Task: estimate the DFT (PBEsol) result for cubic ZnIrBa2O6 in Fm-3m (remark: not the ground state).
Answer: largest atomic spin magnetic moment 1.095 μ_B